crystal, symmetry, system, theory, remark, result
monoclinic HfO2, P21/c, "interstitial Ni, net spin 1 μB at charge +3 and 0 μB at charge +2", HSE06 hybrid DFT, such values missed their lab check, "energy released on relaxing charge state +3 from the equilibrium geometry of charge state +2 to its own 0.82 eV; SHR in charge state +3, from the geometry of charge state +2 23; 1D effective phonon energy ħΩ, charge +3, +3/+2 CCD 27 meV; energy released on relaxing charge state +2 from the equilibrium geometry of charge state +3 to its own 0.98 eV; SHR in charge state +2, from the geometry of charge state +3 25; 1D effective phonon energy ħΩ, charge +2, +3/+2 CCD 32 meV"
alpha-quartz SiO2, P3221, "Ag on Si's site, net spin 2 μB at charge +1 and 1 μB at charge 0", HSE06 hybrid DFT, the same atoms are lower as another defect; such values missed their lab check, "energy released on relaxing charge state +1 from the equilibrium geometry of charge state 0 to its own 0.98 eV; SHR in charge state +1, from the geometry of charge state 0 34; 1D effective phonon energy ħΩ, charge +1, +1/0 CCD 21 meV; energy released on relaxing charge state 0 from the equilibrium geometry of charge state +1 to its own 1.04 eV; SHR in charge state 0, from the geometry of charge state +1 34; 1D effective phonon energy ħΩ, charge 0, +1/0 CCD 22 meV"